Computed values

GGA-PBEsol predicts that the (101) tetragonal Gd2O2Te surface [I4/mmm, no. 139] (11.2 Å film) has a surface energy γ of 0.96 J/m².

MS-PBEl gives the (100) orthorhombic Au2Ag3 surface [Fdd2, no. 43] (9.7 Å film) (remark: doubtful) a mean density of states in a window of roughly ±0.2 eV centred on EF of 0.264 states/eV per atom.